Formula, Symmetry, Case, Theory, Typical In–In nearest-neighbor distance [Å], Typical separation of In from its nearest Sc neighbour [Å], Typical separation of In from its nearest Al neighbour [Å], Typical Sc–Sc nearest-neighbor distance [Å], Typical separation of Sc from its nearest Al neighbour [Å], Typical Al–Al nearest-neighbor distance [Å]
cubic scandium trialuminide, Pm-3m, "indium atoms randomly occupying aluminum lattice sites, defect-to-lattice-site ratio 5.8:100, corresponding to 8% of the aluminum positions", PBEsol, 3.37, 2.93, 2.92, 4.06, 2.86, 2.85